Calculated properties

Crystal	System	Theory	Remark	Result
t-HfO2 (110) slab in vacuum (P42/nmc, 8 cation layers)	indexed with a = 3.6 Å, b = 3.6 Å, c = 5.2 Å, 2 × (O → 2 F) per 26 Å² surface cell on each side	HSE06 on r²SCAN+rVV10 geometries	not checked against measurements; it may have no barrier to the lower form; only metastable	surface energy σ (mean of both faces, relative to the crystal and free HF and H2O at 0 K) -1.5 J/m²; ΔE vs. bulk m-phase (P21/c) and free HF and H2O at 0 K -147.5 meV per cation; ΔE_rxn per O exchanged for 2 F (clean-slab reference, HF consumed, H2O formed, negative if favored) -2.601 eV; absolute electrostatic potential energy difference between the vacuum regions on either side of the slab 0.03 eV; ionisation energy change ΔIE from the bare film (bulk band-edge reference, two-face average) 0.02 eV
slab model of the orthorhombic Pbcn Hf0.5Zr0.5O2 (010) surface (free-standing, 5 cation layers)	orientation given in the axes of a 4.9 × 5.7 × 5.2 Å cell, Hf planes alternating with Zr planes, both faces clean	one-shot HSE06 on r²SCAN+rVV10 orbitals and geometries	not checked against measurements	surface energy σ (mean of both faces) 1.3 J/m²; energy with respect to the bulk monoclinic (P21/c) phase 501.2 meV per cation; total energy of the corresponding bulk phase relative to the bulk m-phase (P21/c) 82.2 meV per cation
polar o-phase (Pca21) ZrO2 (100) film with 6 layers of metal ions and vacuum on both sides	P ∥ c, 2 HCl(ads) per face, 26 Å² cell	r²SCAN on r²SCAN+rVV10 geometries	not checked against measurements	surface energy σ (mean of both faces, relative to the crystal and free HCl at 0 K) -0.1 J/m²; excess energy over the bulk monoclinic (P21/c) polymorph and free HCl molecules at 0 K 31.2 meV per cation; total energy of the corresponding bulk phase relative to the bulk m-phase (P21/c) 50.0 meV per cation; adsorption energy per HCl relative to the bare film (negative if favorable) -1.265 eV